Simulation summary

adsorbed SiH$_3$CH$_3$ → adsorbed SiH$_2$CH$_3$ + adsorbed H on Co/Si-terminated CoSi(100) bearing 3.2 Me-amd ligands per nm², 1.56 nm² cell, Me-amd: N,N'-dimethylacetamidinate
functional: r²SCAN+rVV10//rev-vdW-DF2
remark: the same calculation in rev-vdW-DF2 missed its lab check on clean surfaces' barriers; the layer has a lower arrangement that the search missed; the slab's lower magnetic state isn't used
energy of the activated complex relative to the reactant in the gas phase: -0.10 eV

reaction Al(CH3CH(CH2)CH3)3* → Al(CH3CH(CH2)CH3)2* + CH3CH(CH2)CH3* on Al-terminated RuAl(100) precovered with 1.2 dmbd per nm², 1.61 nm² cell, dmbd: 2,3-dimethylbutadiene
functional: rev-vdW-DF2
remark: this method missed its lab check on clean surfaces' barriers; any barrier to entering the layer is left out
energy of the activated complex relative to the reactant in the gas phase: 0.03 eV

transfer of one iodine atom from AlI$_3$* to the surface, leaving AlI$_2$*, on Al/Sc-terminated Al$_3$Sc(111) at an initial coverage of 16.4 Al* per nm², in-plane cell area 1.16 nm²
functional: rev-vdW-DF2
remark: this method missed its lab check on clean surfaces' barriers; the surface itself rearranges; counts from the reactant's rearranged layer
energy of the activated complex relative to the reactant in the gas phase: -2.32 eV
difference in gas-referenced transition-state energy between the covered and clean surfaces (covered − clean): 0.02 eV

reaction Ru(Me-amd)2(CO)2* → Ru(CH3NC(CH3)NCH2)(Me-amd)(CO)2* + H* on Ru(0001) precovered with 15.7 Zn per nm², 1.59 nm² cell, Me-amd: N,N'-dimethylacetamidinate
functional: RPBE//rev-vdW-DF2
energy of the activated complex relative to the reactant in the gas phase: 1.79 eV

the reaction N2H4* → NH2NH* + H* on Ir(211) precovered with 1.6 hfac per nm², 1.82 nm² cell, hfac: hexafluoroacetylacetonate
functional: r²SCAN+rVV10//rev-vdW-DF2
remark: the same calculation in rev-vdW-DF2 missed its lab check on clean surfaces' barriers; any barrier to entering the layer is left out
energy of the activated complex relative to the reactant in the gas phase: -1.95 eV

N$_2$H$_4$* → 2 NH$_2$* on I-precovered Mo(321) (6.3 I/nm²), in-plane cell area 1.11 nm²
functional: r²SCAN+rVV10//rev-vdW-DF2
remark: the same calculation in rev-vdW-DF2 missed its lab check on clean surfaces' barriers; the barrier may be too high, as the path starts above the reactants' lowest state; any barrier to entering the layer is left out
energy of the activated complex relative to the reactant in the gas phase: -0.74 eV

reaction Rh(MeCp)(chd)* → Rh(chd)* + (MeCp)* on Rh(111) precovered with 10.2 H per nm², 1.57 nm² cell, chd: 1,3-cyclohexadiene
functional: rev-vdW-DF2
remark: this method missed its lab check on clean surfaces' barriers; the path may rise further; any barrier to entering the layer is left out; only an estimate, as no saddle converged
energy of the activated complex relative to the reactant in the gas phase: -0.69 eV

surface reaction Si$_3$H$_8$_ad → SiH$_3$SiH$_2$SiH$_2$_ad + H_ad on Si-terminated TaSi$_2$(10-12) in the presence of 15.7 coadsorbed F per nm², in-plane cell area 1.53 nm²
functional: RPBE//rev-vdW-DF2
remark: the layer has a lower arrangement that the search missed; the surface itself rearranges; counts from the reactant's rearranged layer; the search may have missed a lower arrangement of the layer; may include a further rebuilding of the surface
energy of the activated complex relative to the reactant in the gas phase: 1.64 eV

dissociation of adsorbed MoO$_2$Cl$_2$ into MoOCl$_2$* and O* on Si-terminated MoSi$_2$(112) (tetragonal phase) bearing 6.5 CH$_3$ per nm², in-plane cell area 1.24 nm²
functional: RPBE//rev-vdW-DF2
remark: the layer has a lower arrangement that the search missed; the surface itself rearranges; the layer rearranges into a higher form than its reference, and a lower one may exist; may include a further rebuilding of the surface
energy of the activated complex relative to the reactant in the gas phase: 0.55 eV
difference in gas-referenced transition-state energy between the covered and clean surfaces (covered − clean): 1.43 eV

the reaction SiH3CH3* → SiH2CH3* + H* on Si-terminated C54-TiSi2(111) precovered with 10.3 CH3 per nm², 1.36 nm² cell
functional: optB88-vdW//rev-vdW-DF2
remark: the same calculation in rev-vdW-DF2 missed its lab check on clean surfaces' barriers; the layer has a lower arrangement that the search missed; the barrier may be too high, as the path starts above the reactants' lowest state; the surface itself rearranges; counts from the reactant's rearranged layer; may include a further rebuilding of the surface
energy of the activated complex relative to the reactant in the gas phase: 2.08 eV

reaction Si2H6* → SiH3SiH2* + H* on Si-terminated IrSi(011) (axes b < a < c) precovered with 4.4 PF3 per nm², in-plane cell area 1.57 nm²
functional: optB88-vdW//rev-vdW-DF2
remark: the same calculation in rev-vdW-DF2 missed its lab check on clean surfaces' barriers; the saddle has no imaginary mode on a rigid slab; any barrier to entering the layer is left out
energy of the activated complex relative to the reactant in the gas phase: -0.22 eV

the reaction AlH(CH3)2* → AlH(CH3)* + CH3* on Al-terminated θ-CuAl2(001) precovered with 3.8 (Cp) per nm², 1.83 nm² cell
functional: r²SCAN+rVV10//rev-vdW-DF2
remark: the same calculation in rev-vdW-DF2 missed its lab check on clean surfaces' barriers; the barrier may be far too high, as the path may not begin at the reactant's lowest pose; the saddle has no imaginary mode on a rigid slab; the surface itself rearranges; the layer rearranges into a higher form than its reference, and a lower one may exist; the search may have missed a lower arrangement of the layer
energy of the activated complex relative to the reactant in the gas phase: 0.38 eV

surface reaction SiH$_3$N(CH$_3$)$_2$_ad → SiH$_2$N(CH$_3$)$_2$_ad + H_ad on Si-terminated Mo$_3$Si(110) in the presence of 7.4 coadsorbed Br per nm², in-plane cell area 1.35 nm²
functional: RPBE//rev-vdW-DF2
remark: getting through the layer probably has a higher barrier
energy of the activated complex relative to the reactant in the gas phase: 2.46 eV

surface reaction AlH(CH$_3$)$_2$* → Al(CH$_3$)$_2$* + H* on NiAl (110), Al/Ni-terminated, carrying 2.4 Cp per nm² beforehand, in-plane cell area 1.64 nm²
functional: RPBE//rev-vdW-DF2
remark: the layer rearranges into a higher form than its reference, and a lower one may exist; the search may have missed a lower arrangement of the layer; any barrier to entering the layer is left out
energy of the activated complex relative to the reactant in the gas phase: -0.44 eV

SiHCl$_3$* → SiHCl$_2$* + Cl* step on Si-terminated NbSi$_2$(10-12) at a CH$_3$ precoverage of 7.8 nm⁻², in-plane cell area 1.53 nm²
functional: rev-vdW-DF2
remark: this method missed its lab check on clean surfaces' barriers; the barrier may be too high, as the path starts above the reactants' lowest state; the surface itself rearranges; the layer rearranges into a higher form than its reference, and a lower one may exist; may include a further rebuilding of the surface; the barrier may be too low, as DFT didn't follow the whole path
energy of the activated complex relative to the reactant in the gas phase: 2.14 eV

bond scission in SiHI$_3$* yielding SiHI$_2$* + I* on Si-terminated HfSi(210) (axes chosen so that b < c < a)
functional: optB88-vdW//rev-vdW-DF2
remark: the same calculation in rev-vdW-DF2 missed its lab check; it probably has a faster way to split; further bonds break past the saddle
energy of the activated complex relative to the reactant in the gas phase: -2.52 eV

the reaction Ti(CH3)Cl3* → Ti(CH2)Cl3* + H* on Al-terminated Al3Ti(110) precovered with 5.7 C2H5 per nm², 1.4 nm² cell
functional: r²SCAN+rVV10//rev-vdW-DF2
remark: the same calculation in rev-vdW-DF2 missed its lab check on clean surfaces' barriers; the layer rearranges into a higher form than its reference, and a lower one may exist; a lower path may have been missed
energy of the activated complex relative to the reactant in the gas phase: 1.56 eV

reaction Co(EtCp)2* → Co(EtCp)* + (EtCp)* on Si-terminated CoSi2(111) precovered with 5.4 Cl per nm², in-plane cell area 1.49 nm²
functional: optB88-vdW//rev-vdW-DF2
remark: the same calculation in rev-vdW-DF2 missed its lab check on clean surfaces' barriers; the saddle has no imaginary mode on a rigid slab; any barrier to entering the layer is left out; DFT didn't follow the whole path; the saddle is mainly another motion than the bond's breaking
energy of the activated complex relative to the reactant in the gas phase: -0.34 eV

breakdown of SiH$_2$(CH$_3$)$_2$ already adsorbed on platinum (111) into SiH$_2$CH$_3$* and CH$_3$*
functional: RPBE//rev-vdW-DF2
remark: the path may rise further; it probably has a faster way to split; only an estimate, as no saddle converged; a reactant or product has no intact minimum; further bonds break past the saddle
energy of the activated complex relative to the reactant in the gas phase: 0.81 eV

surface reaction SiCl$_4$(a) → SiCl$_3$(a) + Cl(a) on the Si termination of tetragonal WSi$_2$(112) in the presence of 8.0 preadsorbed Cl atoms per nm², in-plane cell area 1.24 nm²
functional: optB88-vdW//rev-vdW-DF2
remark: the same calculation in rev-vdW-DF2 missed its lab check on clean surfaces' barriers; the layer has a lower arrangement that the search missed; the barrier may be too high, as the path starts above the reactants' lowest state; the surface itself rearranges; the layer rearranges into a higher form than its reference, and a lower one may exist; may include a further rebuilding of the surface
energy of the activated complex relative to the reactant in the gas phase: 2.55 eV